Simulation summary

Calculations on a Fe dopant on a Ga site in GaTi2C MAX phase (1 in 8) with BEEF-vdW yield a density of states within about 0.4 eV of the Fermi level of 0.514 states/eV per atom, a spin polarisation near the Fermi level of -4.33 % and a largest spin moment on one atom of 2.403 μB.
With HSE06, we obtain for a neutral vacancy on the Si sublattice (next to 1 Fe, 6 Mn and 6 Si) in FeMn3Si4 in No. 146 (32-atom cell, from the pure elements) (remark: doubtful: it includes the strain energy of another functional's geometry) a defect formation energy of 0.90 eV.
With HSE06, we obtain for a slab model of the (100) surface of CuNb2O6 (copper niobate) (about 11 Å thick (on the ordered crystal's own axes), with S for the outermost O) (remark: doubtful) an electron affinity of 5.42 eV.
With HSE06+D3, we obtain for AlSeCl in No. 156 a shear modulus (Hill average) of 10.45 GPa, a Young's modulus (Hill average) of 26.58 GPa, an elastic constant C11 of 75.17 GPa, an elastic constant C12 of 21.29 GPa, an elastic constant C13 of 3.08 GPa and an elastic constant C33 of 17.53 GPa.
With HSE06, we obtain for a (110)-oriented surface of SnRu5Ti4 in No. 123 (4.3 Å film) a density of states within about 0.2 eV of the Fermi level of 0.591 states/eV per atom.
Calculations on a Sb dopant on a Sn site in Sn2Zr3Sc in No. 115 (1 in 8) with PBEsol yield a substitution energy of -0.57 eV.
Calculations on a Zr dopant on an Y site in Ga4PdRh3Y2 in No. 21 (1 in 6) with PBEsol yield a lattice constant a of 5.835 Å, a lattice constant b of 5.813 Å, a lattice constant c of 10.18 Å, a mean distance from the doped site to its 16 nearest neighbours of 3.187 Å and a change in volume per atom of -1.275 %.
Calculations on O substituting for N in Hf5Zr2N2 in C2/m (1 in 8) with HSE06 yield a density of states within about 0.4 eV of the Fermi level of 0.638 states/eV per atom.
With r²SCAN+SOC, we obtain for a (110)-oriented surface of Ru4VSc3 in No. 123 (6.6 Å film) (remark: doubtful: it includes the strain energy of another functional's geometry) a surface energy of 2.24 J/m².
Calculations on a neutral Bi-on-Na antisite in NaBiTi2O6 in R3 (40-atom cell) with r²SCAN yield a mean outward shift of the defect site's first shell of neighbours of -0.058 Å and a largest shift of a host atom of 0.116 Å.
With r²SCAN, we obtain for a Ga dopant on a Pb site (site 1 of 2) in Pb4MgSe5 in No. 12 (1 in 12) a lattice constant a of 7.332 Å, a lattice constant b of 4.219 Å, a lattice constant c of 17.70 Å, a mean distance from the doped site to its 6 nearest neighbours of 2.889 Å and a change in volume per atom of -2.100 %.
Calculations on a Cl dopant on a Te site in FeHf6Te2 in No. 157 (1 in 6) with r²SCAN yield a lattice constant a of 7.698 Å, a lattice constant c of 3.500 Å, a mean distance from the doped site to its 9 nearest neighbours of 2.932 Å and a change in volume per atom of -1.344 %.
Calculations on a H dopant on an O site in tetragonal strontium molybdate (12.5% H) with LDA yield a net spin moment of the cell of 1 μB.
With PBEsol, we obtain for a Ta dopant on a Zr site (site 1 of 2) in ordered Hf0.2Zr0.8C in No. 12 (1 in 12) a density of states within about 0.4 eV of the Fermi level of 0.166 states/eV per atom.
Calculations on a Li dopant on a Ru site in marcasite-type ruthenium dinitride (1 in 8) with r²SCAN yield a density of states within about 0.4 eV of the Fermi level of 0.400 states/eV per atom.
With PBEsol, we obtain for a (311)-oriented surface of L12 GaPu3 (6.7 Å film) (remark: not the ground state) a surface energy of 1.47 J/m².
Calculations on a Cl dopant on an O site in LaVO4 (lanthanum vanadate) in No. 88 (3.12% Cl) with HSE06 yield a lattice constant a of 5.230 Å, a lattice constant c of 11.99 Å, a mean distance from the doped site to its nearest neighbour of 2.374 Å and a change in volume per atom of 2.140 %.
Calculations on a Sn dopant on a Se site in zinc-blende mercury selenide (25% Sn) with LC-ωPBE yield a theoretical gap between filled and empty levels of 0.000 eV, a net spin moment of the cell of 1.999 μB and a largest spin moment on one atom of 0.538 μB.
Calculations on Mo8W3Ta in No. 71 with PBEsol yield an elastic Debye temperature of 416.1 K.
Calculations on a Sn dopant on a Cr site (next to 2 Cr and 6 V) in Mn2Cr3V3 in No. 47 (1 in 12) with HSE06 yield a substitution energy of 0.03 eV.
Calculations on a neutral Si vacancy (site 1 of 2) in BaSr2Mn2Si4O14 in C2 (46-atom cell) with r²SCAN yield a net spin moment of the cell of 12 μB and a largest spin moment on one atom of 2.721 μB.
Calculations on a K dopant on a Rb site in Bi2Rb in No. 227 (12.5% K) with PBEsol (remark: doubtful: the k-mesh, or the interpolation on it, may be too coarse) yield a density of states within about 0.4 eV of the Fermi level of 0.299 states/eV per atom.
Calculations on Mo2CrWZr2 in No. 12 with LDA yield a density of states within about 0.4 eV of the Fermi level of 0.681 states/eV per atom.
With HISS, we obtain for SrCaF2 in R-3m a shear modulus (Hill average) of 22.66 GPa, a Young's modulus (Hill average) of 58.20 GPa, an elastic constant C11 of 76.45 GPa, an elastic constant C12 of 31.64 GPa, an elastic constant C13 of 27.75 GPa and an elastic constant C33 of 77.61 GPa.